DFT results

Formula  System  Theory  Remark  Result
vacancy on the Ga site near the interface of Al₂O₃ and As-terminated In₀.₅Ga₀.₅As (001)  depth 8.3 Å into In₀.₅Ga₀.₅As from interface 1 (top As-terminated In₀.₅Ga₀.₅As(001)/Al₂O₃ interface), bonded to 4 As  HSE06 hybrid DFT  one site in one model; one charge is only metastable; the defect moves or rebonds away from this site; not converged with the cell's size; this method missed its lab check  ε_vert(0→+1) − E_VBM(In₀.₅Ga₀.₅As) 0.40 eV; relaxation energy after the vertical transition from charge 0 to +1 0.48 eV; mass-weighted displacement ΔQ between charge states +1 and 0 6.1 amu^½ Å
an In vacancy near the interface of pseudomorphic In0.5Ga0.5As on InP(001)  5.1 Å into the In0.5Ga0.5As from interface 1, at a site bonded to 4 As  HSE06 hybrid DFT  one site in one model; a metastable level; the defect moves or rebonds away from this site; this method missed its lab check  ε_vert(+3→+2) − E_VBM(In₀.₅Ga₀.₅As) 0.60 eV; relaxation energy after the vertical transition from charge +3 to +2 0.32 eV; ε_vert(+2→+3) − E_VBM(In₀.₅Ga₀.₅As) -0.18 eV; relaxation energy after the vertical transition from charge +2 to +3 0.46 eV; mass-weighted displacement ΔQ between charge states +3 and +2 8.5 amu^½ Å